Within vdW-DF3-opt1, a (110)-oriented surface of AlRhRuSi in F-43m (10.4 Å thick film) is found to have an electron work function of 5.09 eV.
Within PBEsol, GaHg2LiTe4 in I-42m is found to have a bulk modulus B0 of 35 GPa.
In6Rh4La in I-42m was studied in r²SCAN+SOC, where its density of states within about 0.4 eV of the Fermi energy equals 0.548 states/eV per atom.
Within PET-MAD-S 1.6 (machine-learned potential), the (100) surface of Sr3In2Sn2 in Immm (11.4 Å film) is found to have an E_surf of 0.74 J/m2.
Nb3N in Pnma was studied in PBEsol, where its V/N equals 14.8 Å³ per atom.
CrV5 in Cmmm was studied in r²SCAN, where its a-axis length equals 4.049 Å, its length of lattice vector b equals 12.89 Å and its c-axis length equals 2.965 Å.
Y substituting for Sc in ScGeSe in P4/nmm (25% Y) was studied in HISS, where its density of states within about 0.4 eV of the Fermi energy equals 0.229 states/eV per atom.
A (010)-oriented surface of HgCu2SiS3Se in Cm (11.6 Å thick film) was studied in MS0, where its computed minimum direct band gap equals 0.952 eV.
A (311)-oriented surface of InNi3 in Pm-3m (4.4 Å thick film) was studied in HSE06, where its density of states within about 0.2 eV of the Fermi energy equals 0.344 states/eV per atom, its spin polarization around the Fermi energy equals -4.04 % and its maximum local spin moment equals 0.974 Bohr magnetons.
Within r²SCAN+SOC, Ca substituting for Ti in cubic TiS2 in Fd-3m (1 in 16) is found to have a ΔE_sub of 1.70 eV.
A (110)-oriented surface of TiZr2Mg in P4/mmm (4.3 Å thick film) was studied in SOGGA (remark: doubtful), where its density of states within about 0.2 eV of the Fermi energy equals 1.290 states/eV per atom.
Within HSE06, the (100) surface of SrAg2Zn2 in P4/nmm (8.9 Å film) is found to have a computed E_gap of 0.00 eV.
Within BLYP, the (100) surface of YScTe in P4/nmm (12.6 Å film) is found to have an electron work function of 3.24 eV.
Within MACE-MPA-0+D3(BJ) (machine-learned potential), ScYLa2O6 in P-6m2 is found to have an isotropic shear modulus μ (Hill approximation) of 33.73 GPa, a Young's modulus (Voigt–Reuss–Hill average) of 91.58 GPa, a single-crystal elastic constant C11 of 150.7 GPa, a single-crystal elastic constant C12 of 104.6 GPa, a single-crystal elastic constant C13 of 46.38 GPa and a single-crystal elastic constant C33 of 277.4 GPa.
A (010)-oriented surface of Cd4MgSe2Te3 in Cm (4.5 Å thick film) was studied in PBEsol+D3(BJ) (remark: doubtful: it includes the strain energy of another functional's geometry), where its E_surf equals 0.50 J/m2.
Within PET-OMAD-S (machine-learned potential), Sc8C2N2SeS3 in C2/m is found to have an aggregate shear-wave velocity VS of 4.866 km s⁻¹ and a θD from elastic constants of 654.8 K.
A (010)-oriented surface of CaSrO4 in C2/m (7.1 Å thick film) was studied in HISS (remark: doubtful: it includes the strain energy of another functional's geometry), where its E_surf equals 0.69 J/m2.
Within PBEsol, ZrHfSn2S6 in Pmc21 is found to have a formation energy from the elements of -1.17 eV atom⁻¹.
A neutral interstitial O atom in Sn2Ge3 in Cm (30-atom supercell) was studied in OFR2, where its density of states within about 0.4 eV of the Fermi energy equals 0.081 states/eV per atom.
Within PBEsol, AuLaSrSTe2 in Cmcm (remark: without LO-TO splitting) is found to have a highest optical phonon frequency at Γ of 240 cm^-1.
Neutral interstitial F in PdTlF3 in Pm-3m (40 atoms per supercell, pure elements as reference) was studied in PBEsol (remark: doubtful), where its ΔEf equals -0.77 eV.
A Fe-for-Cu substitution in AlCuNiZr in F-43m (on 1 of 8 sublattice sites) was studied in HSE06 (remark: doubtful), where its total spin magnetic moment of the cell equals 4.534 Bohr magnetons and its maximum local spin moment equals 2.645 Bohr magnetons.
The neutral Ag vacancy (13-fold site) in SnAg2 in P-62m (27-atom supercell) was studied in r²SCAN+rVV10, where its density of states within about 0.4 eV of the Fermi energy equals 0.302 states/eV per atom.
MgHfPtPd in F-43m was studied in HSE06, where its density of states within about 0.4 eV of the Fermi energy equals 0.436 states/eV per atom.
Within HSE03, Mo3Si4Ge2 in C2 is found to have a computed E_gap of 0.31 eV.
Within PBEsol, a (10-10)-oriented surface of Sn4CuAuNi2 in P-3m1 (7.0 Å thick film) is found to have an E_surf of 1.09 J/m2.
A Sb-for-As substitution (site 3 of 6) in Ga7InP2As6 in Cm (on 1 of 12 sublattice sites) was studied in HSE06, where its a-axis length equals 4.023 Å, its length of lattice vector b equals 6.976 Å, its c-axis length equals 13.87 Å, its mean dopant-site bond length (CN = 4) equals 2.596 Å and its relative variation of the volume per atom equals 1.529 %.
A (010)-oriented surface of ScYTe3 in P21/m (6.3 Å thick film) was studied in optPBE-vdW, where its computed E_gap equals 0.78 eV.
Within PBEsol, SnCaBaP2 in Cmc21 is found to have a hole conductivity effective mass (directional harmonic mean) of 0.332 m_e.
A (110)-oriented surface of Cd2SPo in I-42d (8.9 Å thick film) was studied in optB88-vdW, where its E_vac − E_VBM equals 5.32 eV.
Within HSE03, cubic Lu2Ge2O7 is found to have a strong-absorption onset (α = 10 μm⁻¹) of 6.280 eV, a reflectivity at 589 nm of 10.89 %, a n at 589 nm of 1.985, an extinction coefficient at 589 nm of 0.000, a n at 193 nm of 2.454 and an extinction coefficient at 193 nm of 0.205.
Pb4Sr2TeSe5 in C2/m was studied in HSE06, where its formation energy from the elements equals -1.11 eV atom⁻¹.